With r2SCAN+rVV10, we obtain for HfCp(NMe2)3 adsorbed on bare β-Ga2O3(010) (coverage 0.73 per nm², intact) (remark: partly dissociated, with a bond stretched by over 18%; the surface is metastable, as it has a lower form; a bond of the surface opens) a deformation energy of the adsorbate of 5.54 eV.